GGA-PBE predicts that Ge2Bi2Te5 [Cm] (+2% biaxial strain in the (100) plane) (remark: doubtful: the gap is so narrow that the bands may be inverted) has an electron effective mass m* of 0.15 m₀.
AM05 gives Ge2N8SiZr3 [Pm, #6] (remark: doubtful) an electron effective mass m* of 0.52 m₀.
GLLB-SC gives BGa2P4Sc [Pm, #6] (external pressure of 4 GPa) an electron effective mass m* of 0.56 m₀.
DFT-LDA predicts that Li3Bi [Fm-3m] (at 2 GPa) has an electron effective mass m* of 0.36 m₀.
GGA-PBEsol predicts that O6PbSnTi2 [Fm-3m, #225] (remark: doubtful) has an electron effective mass m* of 0.64 m₀.
GGA-PBEsol predicts that MgS3Se2Zn4 [R3m, #160] has an electron effective mass m* of 0.15 m₀.
GGA-PBE predicts that ordered Mg0.4Zn0.6O [R3m, #160] (external pressure of 4 GPa) has an electron effective mass m* of 0.23 m₀.
r2SCAN meta-GGA predicts that Al2BaHfO6 [P4/mmm, #123] (external pressure of 5 GPa) has an electron effective mass m* of 0.57 m₀.
GGA-PBE gives magnesium metatitanate (MgTiO3) [C2/m, #12] (+3% (001) biaxial strain) (remark: doubtful) an electron effective mass m* of 4.58 m₀.
DFT-LDA gives ordered GaTe0.5Se0.5 [P3m1, #156] (remark: doubtful: the gap is so narrow that the bands may be inverted) an electron effective mass m* of 0.06 m₀.
vdW-DF-cx gives B8N7P [Fmm2, #42] an electron effective mass m* of 0.42 m₀.
revPBE gives Li4O6TaY [C2, #5] an electron effective mass m* of 0.88 m₀.
GGA-PBE predicts that BaO6PbTi2 [P4/mmm, #123] (remark: doubtful) has an electron effective mass m* of 0.66 m₀.
GGA-PBEsol gives AlN3Sc2 [Immm, #71] (+3% biaxial strain in (001), no Poisson relaxation) (remark: doubtful) an electron effective mass m* of 0.32 m₀.
GGA-PBE gives Al5As7Ga2 [C2, #5] (+3% biaxial strain in (100), no Poisson relaxation) an electron effective mass m* of 0.07 m₀.
GGA-PBE gives HfS4Sn [P21/c, #14] (remark: doubtful: the gap is so narrow that the bands may be inverted) an electron effective mass m* of 0.57 m₀.
GGA-PBEsol gives Ag4Cl3F [P4/mmm, #123] (-1% (110) biaxial strain) an electron effective mass m* of 0.28 m₀.
GGA-PBEsol predicts that rock-salt sodium iodide (-0.5% (111) biaxial strain) has an electron effective mass m* of 0.26 m₀.
PBE+D3(BJ) predicts that AgBr2K [P4/mmm, #123] has an electron effective mass m* of 0.25 m₀.
DFT-LDA predicts that CdCs2O6Se2 [R-3m, #166] (+0.75% (10-10) biaxial strain) has an electron effective mass m* of 0.62 m₀.
PBE+U+D3 predicts that Cu2InAlO4 [C2/m] (+1% biaxial strain in the (010) plane) has an electron effective mass m* of 0.44 m₀.
DFT-LDA gives GaIn2P3 [P3m1, #156] (+0.75% axial strain in the [0001] direction) an electron effective mass m* of 0.06 m₀.
vdW-DF-cx gives GeO4Zr [P-4m2, #115] an electron effective mass m* of 0.24 m₀.
GLLB-SC predicts that S2SeZn3 [P3m1, #156] (+2.4% (11-20) biaxial strain) has an electron effective mass m* of 0.16 m₀.